Computed values

Mn at the Σ3 (112)[1-10] symmetric tilt grain boundary in fcc Cu (substituting for Cu, 6.39 solute atoms per nm²) was studied in r2SCAN, where its nearest-neighbor Mn-Mn distance (shortest) equals 2.53 Å, its minimum Mn-Cu internuclear distance equals 2.56 Å, its Bader charge of the Mn solute equals 0.58 e, its additional expansion perpendicular to the boundary plane vs. the clean boundary equals 0.10 Å and its magnetic moment of the Mn impurity equals 3.85 Bohr magnetons.